Simulation summary

Compound	Space group	System	Theory	Ionization energy [eV]
CuVF₆	P1̄	(010) surface	r²SCAN	7.43
ZnTaO3	P-31m	(10-11) surface	r²SCAN	5.91
SrGa2Se2S2	Fddd	(112) surface	r2SCAN+rVV10	5.62
BeSnAsP	Cc	(010) surface	r²SCAN	5.23
Ba₂ZnAs₂	Ibam	(010) surface	r²SCAN	2.73
cubic antiperovskite Sr₃SnO	-	(110) surface	r²SCAN	1.78
InSI	I41/a	(100) surface	r²SCAN	6.73
Ca₂PBr	R3̄m	(0001) surface	r2SCAN+rVV10	4.77